Ag4 Pd1 Sr1 in No. 187, (10-10) plane strained biaxially by -2%
functional: HSE
cell volume per atom: 20.9 Å^3/atom

Co2 Yb1 in No. 227, (001) plane strained biaxially by +3%
functional: HSE
electronic density of states near the Fermi level (within about 0.2 eV): 0.385 states/eV per atom
spin polarization near EF: -17.78 %
maximum atom-resolved spin moment: 1.976 μB